4H-SiC (P63mc), F on C's site next to N on C's site, 4H polytype, charge +1, spin 1/2, on the hexagonal site of C and the quasi-cubic site of C, about C1 symmetry, nucleus: C with 4 Si at 1.88 Å, 4.93 Å from the atom with the most spin by r²SCAN on HSE06 geometries (remark: this charge is never the stable one; in a test radical the isotropic part was over 25% off the all-electron value) -> isotropic ¹³C hyperfine coupling constant 35.9 MHz, dipolar part of the ¹³C hyperfine interaction, (A∥ − A_iso)/2 3.01 MHz